| crystal | system | functional | remark | result |
|---|---|---|---|---|
| amorphous In-Ga oxide (In:Ga = 2:1) | In atom (with a share of the trapped electrons; neighbours O at 2.17, 2.21, 2.23, 2.34 and 2.37 Å; nearest metal Ga at 3.08 Å; 1.86 Å from the defect) at an O vacancy (charge 0; the missing O was bonded to 2 In and 1 Ga; nearest metals Ga at 1.5 Å, In at 1.9 Å, In at 2.4 Å, In at 3.2 Å and Ga at 3.3 Å) | r²SCAN ΔSCF | not checked against measurements; a learned potential made the glass | In 3d XPS binding energy shift vs. the mean over In atoms in the defect-free film -0.47 eV |
| amorphous mixed oxide of indium, gallium and zinc in the atomic proportions 3:2:1 | In atom (neighbours O at 2.04, 2.13, 2.22, 2.43 and 2.60 Å; H at 1.79 Å; nearest metal Ga at 3.14 Å; 1.79 Å from the defect) at interstitial H (charge -1; as H on metal; nearest metals In at 1.8 Å, Ga at 1.9 Å, Ga at 2.3 Å, In at 2.6 Å and Ga at 3.7 Å) | LAK ΔSCF on r²SCAN geometries | not checked against measurements; a learned potential made the glass; usually not the lowest form at this charge; includes a lasting rearrangement of the glass; without the cell's charged background, about 0.2 eV higher per unit of positive charge | In 3d XPS binding energy shift vs. the mean over In atoms in the defect-free film 0.25 eV |
| amorphous ternary oxide containing indium and zinc in a mole ratio of 1 to 1 | In atom (with a share of the trapped electrons; neighbours O at 2.15, 2.26, 2.28 and 2.31 Å; nearest metal Zn at 2.63 Å; 3.48 Å from the defect) at interstitial H (charge -1; as a hydroxyl; nearest metals Zn at 2.5 Å, Zn at 2.5 Å, In at 2.6 Å, In at 2.9 Å and In at 3.1 Å) | r²SCAN ΔSCF | not checked against measurements; a learned potential made the glass; it may ionize in a larger cell; metals trap two of the electrons, and in HSE06 such forms are almost never as stable as charge +1; includes a lasting rearrangement of the glass; without the cell's charged background, about 0.2 eV higher per unit of positive charge | In 3d XPS binding energy shift vs. the mean over In atoms in the defect-free film -0.26 eV |
| amorphous In2O3 (a-In2O3) | In atom (with a share of the trapped electrons; neighbours O at 2.04, 2.07, 2.09 and 2.12 Å; nearest metal In at 3.14 Å; 5.09 Å from the defect) at interstitial H (charge -1; as a hydroxyl; nearest metals In at 2.5 Å, In at 2.7 Å, In at 2.9 Å, In at 2.9 Å and In at 3.1 Å) | r²SCAN ΔSCF | not checked against measurements; a learned potential made the glass; the structure isn't a minimum in HSE06; it may ionize in a larger cell; metals trap two of the electrons, and in HSE06 such forms are almost never as stable as charge +1; without the cell's charged background, about 0.2 eV higher per unit of positive charge | In 3d XPS binding energy shift vs. the mean over In atoms in the defect-free film -0.48 eV |
| amorphous mixed oxide of indium, gallium and zinc in the atomic proportions 3:1:1 | In atom (with a share of the trapped electrons; neighbours O at 2.05, 2.14, 2.26 and 2.26 Å; nearest metal In at 3.01 Å; 1.89 Å from the defect) at an O vacancy (charge 0; the missing O was bonded to 3 In; nearest metals In at 1.7 Å, In at 1.9 Å, In at 2.0 Å, In at 3.6 Å and Zn at 3.7 Å) | HSE06 ΔSCF on r²SCAN geometries | not checked against measurements; a learned potential made the glass | In 3d XPS binding energy shift vs. the mean over In atoms in the defect-free film -0.05 eV |
| amorphous In-Ga-Zn oxide (In:Ga:Zn = 4:1:1) | In atom (neighbours O at 2.07, 2.15, 2.18 and 2.19 Å; H at 1.82 Å; nearest metal Zn at 2.88 Å; 1.82 Å from the defect) at an O vacancy holding one H (charge -1; as H on metal; the missing O was bonded to 3 In; nearest metals In at 1.4 Å, In at 2.2 Å, In at 2.6 Å, In at 3.6 Å and Ga at 3.8 Å) | r²SCAN ΔSCF | not checked against measurements; a learned potential made the glass; metals trap two of the electrons, and in HSE06 such forms are almost never as stable as charge +1; includes a lasting rearrangement of the glass; without the cell's charged background, about 0.2 eV higher per unit of positive charge | In 3d XPS binding energy shift vs. the mean over In atoms in the defect-free film -0.15 eV |
| amorphous mixed oxide of indium, gallium and zinc in the atomic proportions 1:3:2 | In atom (neighbours O at 2.03, 2.07, 2.19, 2.22 and 2.27 Å; nearest metal Ga at 3.05 Å; 2.29 Å from the defect) at an O vacancy (charge +2; the missing O was bonded to 2 In, 1 Ga and 1 Zn; nearest metals Zn at 2.2 Å, In at 2.3 Å, In at 2.3 Å, Ga at 2.9 Å and Ga at 3.2 Å) | LAK ΔSCF on r²SCAN geometries | not checked against measurements; a learned potential made the glass; without the cell's charged background, about 0.2 eV higher per unit of positive charge | In 3d XPS binding energy shift vs. the mean over In atoms in the defect-free film 0.35 eV |
| amorphous In-Ga-Zn oxide (In:Ga:Zn = 2:1:2) | In atom (neighbours O at 2.10, 2.10, 2.15, 2.27, 2.34 and 2.34 Å; nearest metal Zn at 2.89 Å; 3.76 Å from the defect) at interstitial H (charge +1; as a hydroxyl; nearest metals Zn at 2.5 Å, Ga at 2.5 Å, Zn at 2.5 Å, In at 2.7 Å and In at 2.7 Å) | LAK ΔSCF on r²SCAN geometries | not checked against measurements; a learned potential made the glass; includes a lasting rearrangement of the glass; without the cell's charged background, about 0.2 eV higher per unit of positive charge | In 3d XPS binding energy shift vs. the mean over In atoms in the defect-free film -0.10 eV |
| amorphous InGaZn4O7 capped with amorphous HfO2 | In atom (bonded to 1 H at 1.80 Å and 4 O at 2.11 to 2.17 Å; bonded to the added H; 1.8 Å into the amorphous InGaZn4O7 from the interface) at an O vacancy with added 2 H (charge +2; 1.4 Å into the amorphous InGaZn4O7 from the interface) in a stack | HSE06 ΔSCF | atoms' shifts narrowly missed their lab check; one small model of the interface; includes a wider rearrangement of the stack; atoms move off their sites | In 3d XPS peak shift toward higher binding energy from the average position inside the amorphous InGaZn4O7 before the defect is introduced -0.24 eV |
| amorphous ternary oxide containing indium and gallium in a mole ratio of 1 to 2 | metal atom (of those within 4 Å) whose 1s level changes most at an O vacancy (charge +2) | HSE06 ΔSCF on r²SCAN geometries | not checked against measurements; a learned potential made the glass; without the cell's charged background, about 0.2 eV higher per unit of positive charge; some sites include a lasting rearrangement of the glass | lowest In 3d binding energy shift among 16 In sites with respect to the In average in the defect-free film -0.16 eV; In 3d BE shift vs. the defect-free film's In mean (highest of 16 sites occupied by In) 0.67 eV |
| amorphous In-Ga-Zn oxide (In:Ga:Zn = 5:1:6) | In atom (with a share of the trapped electrons; neighbours O at 2.05, 2.18 and 2.21 Å; nearest metal In at 2.90 Å; 2.69 Å from the defect) at an O vacancy holding one H (charge -1; as H on metal; the missing O was bonded to 1 In and 2 Zn; nearest metals Zn at 1.9 Å, Zn at 2.0 Å, In at 2.4 Å, In at 2.7 Å and Zn at 2.8 Å) | HSE06 ΔSCF on r²SCAN geometries | not checked against measurements; a learned potential made the glass; metals trap two of the electrons, and in HSE06 such forms are almost never as stable as charge +1; without the cell's charged background, about 0.2 eV higher per unit of positive charge | In 3d XPS binding energy shift vs. the mean over In atoms in the defect-free film 0.23 eV |
| amorphous ternary oxide containing indium and zinc in a mole ratio of 5 to 1 | In atom (neighbours O at 2.07, 2.13, 2.18 and 2.19 Å; H at 1.85 Å; nearest metal In at 3.15 Å; 1.85 Å from the defect) at an O vacancy holding two H (charge 0; as two H on metals; the missing O was bonded to 3 In; nearest metals In at 2.0 Å, In at 2.1 Å, In at 2.2 Å, In at 3.3 Å and Zn at 3.3 Å) | LAK ΔSCF on r²SCAN geometries | not checked against measurements; a learned potential made the glass | In 3d XPS binding energy shift vs. the mean over In atoms in the defect-free film 0.42 eV |
| amorphous mixed oxide of indium, gallium and zinc in the atomic proportions 10:1:1 | In atom (with a share of the trapped electrons; neighbours O at 2.16, 2.19, 2.27 and 2.32 Å; nearest metal In at 2.99 Å; 2.04 Å from the defect) at an O vacancy holding one H (charge -1; as H on metal; the missing O was bonded to 4 In; nearest metals In at 2.0 Å, In at 2.0 Å, In at 2.5 Å, In at 2.5 Å and Zn at 3.4 Å) | r²SCAN ΔSCF | not checked against measurements; a learned potential made the glass; it may ionize in a larger cell; metals trap two of the electrons, and in HSE06 such forms are almost never as stable as charge +1; without the cell's charged background, about 0.2 eV higher per unit of positive charge | In 3d XPS binding energy shift vs. the mean over In atoms in the defect-free film -0.56 eV |
| alpha-gallium nitride | complex of Si replacing Ga and In replacing Ga, charge +1, atom: In with 4 N at 2.10 to 2.15 Å, part of the defect | HSE06 ΔSCF on r²SCAN geometries | such values missed their lab check, which had only other elements | In 3d BE shift referenced to the indium-on-gallium defect with charge 0 0.51 eV |
| amorphous Al2O3 on amorphous InGaZn4O7 | added In atom (bonded to 4 O at 2.01 to 2.09 Å; 0.9 Å into the amorphous Al2O3 from the interface) at In on Al's site (charge 0; 0.9 Å into the amorphous Al2O3 from the interface) in a stack | HSE06 ΔSCF | atoms' shifts narrowly missed their lab check; one small model of the interface; includes this model's interface dipole | In 3d XPS peak shift toward higher binding energy from the average position inside the amorphous InGaZn4O7 before the defect is introduced 0.13 eV |
| amorphous In-Ga-Zn oxide (In:Ga:Zn = 2:1:3) | In atom (with a share of the trapped electrons; neighbours O at 2.20, 2.22, 2.23 and 2.48 Å; nearest metal Ga at 2.67 Å; 2.86 Å from the defect) at interstitial H (charge -1; as a hydroxyl; nearest metals In at 2.5 Å, In at 2.5 Å, Zn at 2.9 Å, In at 2.9 Å and Zn at 3.0 Å) | HSE06 ΔSCF on r²SCAN geometries | not checked against measurements; a learned potential made the glass; metals trap two of the electrons, and in HSE06 such forms are almost never as stable as charge +1; includes a lasting rearrangement of the glass; without the cell's charged background, about 0.2 eV higher per unit of positive charge | In 3d XPS binding energy shift vs. the mean over In atoms in the defect-free film -0.06 eV |